Calculated properties

tetragonal VZnAl₂ (I4/mmm, tetragonal)
functional: r2SCAN
largest atomic moment: 1.00 μB
magnetisation: 0.19 T
size of the spin polarisation at Fermi level: 80 %
lead of parallel spins over the best other order: 24 meV per magnetic atom

monoclinic Ba₂CrO₄ (P2₁/c, monoclinic)
functional: r2SCAN+U
remark: the magnetic order is undecided
largest atomic moment: 1.48 μB

hexagonal LiYbPb (P-6m2, hexagonal)
functional: r2SCAN
largest atomic moment: 0.22 μB
magnetisation: 0.00 T
size of the spin polarisation at Fermi level: 0.00 %
lead of parallel spins over the best other order: -6 meV per magnetic atom

rhombohedral Tb₇MnBr₁₂ (R-3, rhombohedral)
functional: r2SCAN
remark: 4f moments left out
largest atomic moment: 2.86 μB
magnetisation: 0.00 T
lead of parallel spins over the best other order: -5 meV per magnetic atom

orthorhombic GdZnSi₃ (Cmmm, orthorhombic)
functional: r2SCAN+rVV10
largest atomic moment: 7.08 μB
magnetisation: 0.00 T
size of the spin polarisation at Fermi level: 0.00 %
lead of parallel spins over the best other order: -27 meV per magnetic atom

tetragonal La-4310
functional: r2SCAN
remark: the magnetic order is undecided
largest atomic moment: 1.27 μB
magnetisation: 0.05 T
size of the spin polarisation at Fermi level: 24 %
lead of parallel spins over the best other order: -6 meV per magnetic atom

GdCu2 (Imma)
functional: r2SCAN
largest atomic moment: 7.12 μB
magnetisation: 0.00 T
size of the spin polarisation at Fermi level: 0.00 %
lead of parallel spins over the best other order: -7 meV per magnetic atom

orthorhombic Fe₂O(SO₄)₂ (Cmce, orthorhombic)
functional: r2SCAN+U
largest atomic moment: 3.71 μB
magnetisation: 0.00 T
lead of parallel spins over the best other order: -197 meV per magnetic atom

Ag6CrCl12 (R-3)
functional: r2SCAN+rVV10
remark: the magnetic order is undecided
largest atomic moment: 2.65 μB
magnetisation: 0.08 T
size of the spin polarisation at Fermi level: 16 %
lead of parallel spins over the best other order: -6 meV per magnetic atom

tetragonal MgRu₂O₆ (P4₂/mnm, tetragonal)
functional: r2SCAN
largest atomic moment: 1.26 μB
magnetisation: 0.00 T
lead of parallel spins over the best other order: -224 meV per magnetic atom

Ni2Mn3O8 (C2/m)
functional: r2SCAN+U
largest atomic moment: 2.59 μB
magnetisation: 0.45 T
lead of parallel spins over the best other order: -53 meV per magnetic atom

orthorhombic SmFeCo (Imma, orthorhombic)
functional: r2SCAN
remark: 4f moments left out
largest atomic moment: 2.70 μB
magnetisation: 0.72 T
size of the spin polarisation at Fermi level: 54 %
lead of parallel spins over the best other order: 64 meV per magnetic atom

Zr6Co2N (C2/m)
functional: r2SCAN
remark: the magnetic order is undecided
largest atomic moment: 0.95 μB
magnetisation: 0.11 T
size of the spin polarisation at Fermi level: 0.00 %
lead of parallel spins over the best other order: 1 meV per magnetic atom

rhombohedral NiPtO₂ (R-3m, rhombohedral)
functional: r2SCAN
largest atomic moment: 1.11 μB
magnetisation: 0.28 T
size of the spin polarisation at Fermi level: 79 %
lead of parallel spins over the best other order: 25 meV per magnetic atom

trigonal Mn₅Co₆Ga (P-3m1, trigonal)
functional: r2SCAN
largest atomic moment: 3.14 μB
magnetisation: 0.00 T
size of the spin polarisation at Fermi level: 0.00 %
lead of parallel spins over the best other order: -4 meV per magnetic atom

monoclinic SrFeTeO₆ (C2, monoclinic)
functional: r2SCAN
largest atomic moment: 3.12 μB
magnetisation: 0.00 T
lead of parallel spins over the best other order: -5 meV per magnetic atom

orthorhombic HfV₂O₆ (Pbcn, orthorhombic)
functional: HSE06
remark: the magnetic order is undecided
largest atomic moment: 0.75 μB
magnetisation: 0.26 T
lead of parallel spins over the best other order: 0.0 meV per magnetic atom

CeNi(BO3)2 (R-3)
functional: r2SCAN+U
largest atomic moment: 1.72 μB
magnetisation: 0.00 T
lead of parallel spins over the best other order: -1 meV per magnetic atom

monoclinic SrCr₂O₆ (C2/m, monoclinic)
functional: r2SCAN+U
remark: the magnetic order is undecided
largest atomic moment: 1.02 μB
magnetisation: 0.20 T
lead of parallel spins over the best other order: 1 meV per magnetic atom

rhombohedral Cu₂Cr₃TiSe₈ (R-3m, rhombohedral)
functional: r2SCAN
remark: the magnetic order is undecided
largest atomic moment: 2.88 μB
magnetisation: 0.34 T
size of the spin polarisation at Fermi level: 54 %
lead of parallel spins over the best other order: 1 meV per magnetic atom

cubic Sc₄Bi₃ (I-43d, cubic)
functional: r2SCAN+rVV10
largest atomic moment: 0.52 μB
magnetisation: 0.20 T
size of the spin polarisation at Fermi level: 99 %
lead of parallel spins over the best other order: 39 meV per magnetic atom

Ca5As3 (P63/mcm)
functional: r2SCAN+rVV10
remark: the magnetic order is undecided
largest atomic moment: 0.06 μB
magnetisation: 0.05 T
size of the spin polarisation at Fermi level: 3 %

LaMo5O8 (P21/c)
functional: PBEsol
remark: the magnetic order is undecided
largest atomic moment: 0.20 μB
magnetisation: 0.00 T
size of the spin polarisation at Fermi level: 0.00 %
lead of parallel spins over the best other order: -2 meV per magnetic atom

tetragonal Pr₄SnBi₂ (I-42d, tetragonal)
functional: r2SCAN+rVV10
remark: 4f moments left out; the magnetic order is undecided
largest atomic moment: 0.20 μB
magnetisation: 0.09 T
size of the spin polarisation at Fermi level: 35 %
lead of parallel spins over the best other order: 3 meV per magnetic atom